Simulation summary

* adsorbed cyclo-CCCH2CH2CCCH2CH on the (100) surface of iridium: rev-vdW-DF2 minimum adsorbate–surface C–Ir distance 2.08 Å, r_max(C–C), adsorbate-internal bonds 1.59 Å